Calculated properties

amorphous indium gallium oxide with an atomic In:Ga ratio of 1:5, O atom (bonded to 2 In and 1 Ga at 1.81 to 2.08 Å), defect-free quenched configuration #1 by LAK on r²SCAN geometries (remark: such values missed their lab check; a learned potential made the glass) -> ¹⁷O NMR quadrupolar coupling parameter C_Q 4.44 MHz
amorphous In-Ga-Zn-O (In:Ga:Zn = 1:1:2), O atom (neighbours Zn at 1.89 Å (which has 4 O), Zn at 1.98 Å (3 O), Zn at 2.05 Å (4 O), Zn at 2.27 Å (4 O); 2.54 Å from the defect) at an O vacancy holding two H (charge 0; as two H on metals; the missing O was bonded to 1 In and 3 Zn; nearest metals Zn at 1.8 Å, In at 2.1 Å, Zn at 2.1 Å, Zn at 2.6 Å and Zn at 3.5 Å) by r²SCAN (remark: such values missed their lab check; a learned potential made the glass) -> ¹⁷O NMR quadrupolar coupling parameter C_Q 1.76 MHz, quadrupolar asymmetry 0.46
amorphous gallium zinc oxide with an atomic Ga:Zn ratio of 5:1, O atom (bonded to 2 Ga and 1 Zn at 1.85 to 1.91 Å), defect-free quenched configuration #2 by r²SCAN with semicore states (remark: such values missed their lab check; a learned potential made the glass) -> ¹⁷O NMR quadrupolar coupling parameter C_Q 5.54 MHz
amorphous In-Ga-Zn oxide (In:Ga:Zn = 2:3:1), O atom (bonded to 1 In, 1 Ga and 2 Zn at 1.88 to 2.13 Å), defect-free, quenched sample 1 by LAK on r²SCAN geometries (remark: such values missed their lab check; a learned potential made the glass) -> ¹⁷O NMR quadrupolar coupling parameter C_Q 2.72 MHz
low-density amorphous InGaZnO4 (5.53 g/cm³), O atom (bonded to 2 Ga and 1 Zn; 2.82 Å from the defect) at an O vacancy holding one H (charge -1; as H on metal; the missing O was bonded to 1 In, 1 Ga and 1 Zn; nearest metals Ga at 1.8 Å, Zn at 1.9 Å, In at 2.6 Å, Ga at 2.8 Å and Ga at 3.4 Å) by LAK on r²SCAN geometries (remark: such values missed their lab check; a learned potential made the glass; metals trap two of the electrons, and in HSE06 such forms are almost never as stable as charge +1) -> ¹⁷O NMR quadrupolar coupling parameter C_Q 5.26 MHz
amorphous indium zinc oxide with an atomic In:Zn ratio of 1:1, O atom (bonded to 2 In and 2 Zn; 3.06 Å from the defect) at an O vacancy (charge 0; the missing O was bonded to 3 In; nearest metals In at 1.8 Å, In at 1.9 Å, In at 2.7 Å, Zn at 3.0 Å and Zn at 3.3 Å) by LAK on r²SCAN geometries (remark: such values missed their lab check; a learned potential made the glass) -> ¹⁷O NMR quadrupolar coupling parameter C_Q 2.82 MHz
amorphous In-Ga-Zn-O (In:Ga:Zn = 1:3:6), O atom (bonded to 4 Zn; 3.27 Å from the defect) at an O vacancy (charge +2; the missing O was bonded to 1 In, 2 Ga and 1 Zn; nearest metals Zn at 2.3 Å, In at 2.6 Å, Ga at 2.8 Å, Ga at 2.9 Å and Ga at 3.1 Å) by HSE06 on r²SCAN geometries (remark: such values missed their lab check; a learned potential made the glass; the sign means little, as η is near 1) -> ¹⁷O NMR quadrupolar coupling parameter C_Q -1.51 MHz
amorphous In-Ga-Zn-O (In:Ga:Zn = 1:2:1), O atom (bonded to 1 Ga and 2 Zn; 2.51 Å from the defect) at an O vacancy holding one H (charge +1; as H on metal; the missing O was bonded to 1 In, 2 Ga and 1 Zn; nearest metals Ga at 1.8 Å, Ga at 2.1 Å, In at 2.2 Å, Zn at 2.4 Å and Zn at 3.6 Å) by HSE06 on r²SCAN geometries (remark: such values missed their lab check; a learned potential made the glass) -> ¹⁷O NMR quadrupolar coupling parameter C_Q 4.37 MHz
amorphous indium zinc oxide with an atomic In:Zn ratio of 1:3, O atom (bonded to 1 In and 2 Zn; 2.68 Å from the defect) at an O vacancy holding two H (charge +2; as one H on metal and a hydroxyl; the missing O was bonded to 1 In and 3 Zn; nearest metals Zn at 1.9 Å, Zn at 1.9 Å, In at 2.4 Å, Zn at 2.5 Å and Zn at 3.0 Å) by LAK on r²SCAN geometries (remark: such values missed their lab check; a learned potential made the glass) -> ¹⁷O NMR quadrupolar coupling parameter C_Q 4.24 MHz
amorphous In-Ga-Zn oxide (In:Ga:Zn = 10:1:1), O atom (bonded to 3 In; 3.09 Å from the defect) at interstitial H (charge +1; as a hydroxyl; nearest metals Zn at 2.4 Å, In at 2.6 Å, Ga at 2.6 Å, In at 2.7 Å and In at 2.8 Å) by r²SCAN (remark: such values missed their lab check; a learned potential made the glass) -> ¹⁷O NMR quadrupolar coupling parameter C_Q 3.84 MHz, quadrupolar asymmetry 0.41
amorphous In-Ga-Zn-O (In:Ga:Zn = 2:1:1), O atom (bonded to 1 In and 2 Ga at 1.80 to 2.20 Å), defect-free quenched configuration #5 by r²SCAN with semicore states (remark: such values missed their lab check; a learned potential made the glass) -> ¹⁷O NMR quadrupolar coupling parameter C_Q 5.10 MHz
amorphous In-Ga-Zn-O (In:Ga:Zn = 3:1:2), O atom (bonded to 2 In, 1 Ga and 1 Zn at 1.91 to 2.28 Å), defect-free quenched configuration #3 by r²SCAN with semicore states (remark: such values missed their lab check; a learned potential made the glass) -> ¹⁷O NMR quadrupolar coupling parameter C_Q -1.26 MHz
amorphous indium gallium oxide with an atomic In:Ga ratio of 1:2, O atom (bonded to 2 In and 1 Ga at 1.80 to 2.15 Å), defect-free quenched configuration #1 by HSE06 on r²SCAN geometries (remark: such values missed their lab check; a learned potential made the glass) -> ¹⁷O NMR quadrupolar coupling parameter C_Q 4.88 MHz
amorphous In-Ga-Zn-O (In:Ga:Zn = 1:3:2), O atom (bonded to 1 In, 1 Ga and 1 Zn; to 2 In, 1 Ga and 1 Zn without the defect; 1.43 Å from the defect) at interstitial H (charge -1; as a hydroxyl; nearest metals Ga at 2.4 Å, Ga at 2.4 Å, In at 2.6 Å, In at 2.6 Å and Ga at 3.0 Å) by r²SCAN (remark: such values missed their lab check; a learned potential made the glass; it may ionize in a larger cell; metals trap two of the electrons, and in HSE06 such forms are almost never as stable as charge +1) -> ¹⁷O NMR quadrupolar coupling parameter C_Q -1.89 MHz, quadrupolar asymmetry 0.59
amorphous In-Ga-Zn-O (In:Ga:Zn = 1:1:4), O atom (bonded to 1 In, 1 Ga and 1 Zn; 3.65 Å from the defect) at an O vacancy holding one H (charge +1; as H on metal; the missing O was bonded to 4 Zn; nearest metals Zn at 1.9 Å, Zn at 2.1 Å, Zn at 2.4 Å, Zn at 2.8 Å and Zn at 2.9 Å) by HSE06 on r²SCAN geometries (remark: such values missed their lab check; a learned potential made the glass; the sign means little, as η is near 1) -> ¹⁷O NMR quadrupolar coupling parameter C_Q 4.59 MHz
amorphous indium zinc oxide with an atomic In:Zn ratio of 5:1, O atom (bonded to 1 In and 2 Zn; 3.73 Å from the defect) at an O vacancy (charge 0; the missing O was bonded to 1 In and 2 Zn; nearest metals In at 1.7 Å, Zn at 1.7 Å, Zn at 2.6 Å, In at 3.5 Å and In at 3.6 Å) by r²SCAN (remark: such values missed their lab check; a learned potential made the glass) -> ¹⁷O NMR quadrupolar coupling parameter C_Q 4.72 MHz, quadrupolar asymmetry 0.40
amorphous Ga2O3, O atom (bonded to 3 Ga; 2.32 Å from the defect) at interstitial H (charge +1; as a hydroxyl; nearest metals Ga at 2.3 Å, Ga at 2.4 Å, Ga at 2.5 Å, Ga at 2.7 Å and Ga at 3.1 Å) by HSE06 on r²SCAN geometries (remark: such values missed their lab check; a learned potential made the glass) -> ¹⁷O NMR quadrupolar coupling parameter C_Q 5.58 MHz
amorphous In-Ga-Zn-O (In:Ga:Zn = 1:4:1), O atom (bonded to 1 In and 2 Ga; 3.27 Å from the defect) at an O vacancy (charge +2; the missing O was bonded to 1 In and 2 Ga; nearest metals Ga at 2.4 Å, In at 2.5 Å, Ga at 2.9 Å, Ga at 2.9 Å and Ga at 3.3 Å) by LAK on r²SCAN geometries (remark: such values missed their lab check; a learned potential made the glass) -> ¹⁷O NMR quadrupolar coupling parameter C_Q 4.90 MHz
amorphous indium zinc oxide with an atomic In:Zn ratio of 1:5, O atom (bonded to 2 In and 2 Zn; 2.76 Å from the defect) at an O vacancy holding two H (charge 0; as two H on metals; the missing O was bonded to 3 In; nearest metals In at 2.0 Å, In at 2.3 Å, In at 2.8 Å, Zn at 3.5 Å and Zn at 3.6 Å) by HSE06 on r²SCAN geometries (remark: such values missed their lab check; a learned potential made the glass) -> ¹⁷O NMR quadrupolar coupling parameter C_Q 1.67 MHz
In2O3 in the amorphous phase, O atom (bonded to 4 In; 2.61 Å from the defect) at an O vacancy holding two H (charge 0; as two H on metals; the missing O was bonded to 4 In; nearest metals In at 2.0 Å, In at 2.2 Å, In at 2.3 Å, In at 2.6 Å and In at 3.7 Å) by HSE06 on r²SCAN geometries (remark: such values missed their lab check; a learned potential made the glass) -> ¹⁷O NMR quadrupolar coupling parameter C_Q 2.26 MHz
amorphous In-Ga oxide (In:Ga = 2:1), O atom (bonded to 3 In and 1 Ga; 3.88 Å from the defect) at an O vacancy (charge +2; the missing O was bonded to 3 In and 1 Ga; nearest metals Ga at 2.1 Å, In at 2.4 Å, In at 2.6 Å, Ga at 3.2 Å and In at 3.3 Å) by r²SCAN (remark: such values missed their lab check; a learned potential made the glass) -> ¹⁷O NMR quadrupolar coupling parameter C_Q -1.20 MHz, quadrupolar asymmetry 0.37
amorphous In-Ga-Zn-O (In:Ga:Zn = 4:2:3), O atom (bonded to 2 In, 1 Ga and 1 Zn at 1.90 to 2.37 Å), defect-free quenched configuration #3 by LAK on r²SCAN geometries (remark: such values missed their lab check; a learned potential made the glass) -> ¹⁷O NMR quadrupolar coupling parameter C_Q 1.96 MHz
amorphous In-Ga-Zn-O (In:Ga:Zn = 2:2:1), O atom (bonded to 1 Ga and 2 Zn; 1.62 Å from the defect) at interstitial H (charge -1; as a hydroxyl; nearest metals Ga at 2.4 Å, Zn at 2.6 Å, Zn at 2.6 Å, In at 2.8 Å and Ga at 2.9 Å) by LAK on r²SCAN geometries (remark: such values missed their lab check; a learned potential made the glass; it may ionize in a larger cell; metals trap two of the electrons, and in HSE06 such forms are almost never as stable as charge +1) -> ¹⁷O NMR quadrupolar coupling parameter C_Q -3.47 MHz
amorphous indium zinc oxide with an atomic In:Zn ratio of 1:2, O atom (bonded to 1 In and 2 Zn at 1.91 to 2.07 Å), defect-free quenched configuration #1 by LAK on r²SCAN geometries (remark: such values missed their lab check; a learned potential made the glass) -> ¹⁷O NMR quadrupolar coupling parameter C_Q 3.52 MHz
amorphous In-Ga-Zn-O (In:Ga:Zn = 5:1:3), O atom (bonded to 3 In at 2.02 to 2.10 Å), defect-free quenched configuration #2 by LAK on r²SCAN geometries (remark: such values missed their lab check; a learned potential made the glass) -> ¹⁷O NMR quadrupolar coupling parameter C_Q 4.77 MHz
amorphous In-Ga oxide (In:Ga = 3:1), O atom (bonded to 1 In and 2 Ga at 1.86 to 2.11 Å), defect-free, quenched sample 4 by LAK on r²SCAN geometries (remark: such values missed their lab check; a learned potential made the glass) -> ¹⁷O NMR quadrupolar coupling parameter C_Q 2.83 MHz
amorphous In-Ga-Zn-O (In:Ga:Zn = 2:1:2), O atom (bonded to 1 In, 2 Ga and 1 Zn; 3.90 Å from the defect) at an O vacancy (charge +2; the missing O was bonded to 2 In, 1 Ga and 1 Zn; nearest metals Zn at 2.0 Å, Ga at 2.4 Å, In at 2.4 Å, In at 2.4 Å and Zn at 3.2 Å) by HSE06 on r²SCAN geometries (remark: such values missed their lab check; a learned potential made the glass; includes a lasting rearrangement of the glass; the sign means little, as η is near 1) -> ¹⁷O NMR quadrupolar coupling parameter C_Q -3.00 MHz
amorphous In-Ga-Zn-O (In:Ga:Zn = 5:1:6), O atom (bonded to 2 In and 2 Zn; 3.75 Å from the defect) at an O vacancy (charge 0; the missing O was bonded to 1 In and 3 Zn; nearest metals In at 1.5 Å, Zn at 1.8 Å, Zn at 1.9 Å, Zn at 2.6 Å and Zn at 3.0 Å) by LAK on r²SCAN geometries (remark: such values missed their lab check; a learned potential made the glass) -> ¹⁷O NMR quadrupolar coupling parameter C_Q -2.16 MHz
amorphous indium zinc oxide with an atomic In:Zn ratio of 2:1, O atom (bonded to 1 In and 3 Zn; 3.24 Å from the defect) at an O vacancy (charge +2; the missing O was bonded to 3 In; nearest metals In at 2.2 Å, In at 2.4 Å, In at 2.6 Å, In at 3.2 Å and Zn at 3.3 Å) by LAK on r²SCAN geometries (remark: such values missed their lab check; a learned potential made the glass) -> ¹⁷O NMR quadrupolar coupling parameter C_Q 1.53 MHz
amorphous Ga-Zn oxide (Ga:Zn = 1:1), O atom (neighbours Ga at 1.88 Å (which has 4 O), Ga at 1.91 Å (4 O), Zn at 2.13 Å (4 O), Zn at 2.28 Å (4 O); 2.75 Å from the defect) at interstitial H (charge -1; as H on metal; nearest metals Zn at 1.6 Å, Ga at 2.6 Å, Zn at 2.6 Å, Zn at 3.0 Å and Ga at 3.1 Å) by LAK on r²SCAN geometries (remark: such values missed their lab check; a learned potential made the glass; usually not the lowest form at this charge; the sign means little, as η is near 1) -> ¹⁷O NMR quadrupolar coupling parameter C_Q -3.34 MHz, quadrupolar asymmetry 0.94
amorphous In-Ga-Zn oxide (In:Ga:Zn = 3:1:1), O atom (bonded to 2 In, 1 Ga and 1 Zn; 2.78 Å from the defect) at interstitial H (charge -1; as a hydroxyl; nearest metals In at 2.7 Å, In at 2.7 Å, In at 3.0 Å, In at 3.3 Å and In at 3.5 Å) by HSE06 on r²SCAN geometries (remark: such values missed their lab check; a learned potential made the glass; it may ionize in a larger cell; metals trap two of the electrons, and in HSE06 such forms are almost never as stable as charge +1; the sign means little, as η is near 1) -> ¹⁷O NMR quadrupolar coupling parameter C_Q 2.28 MHz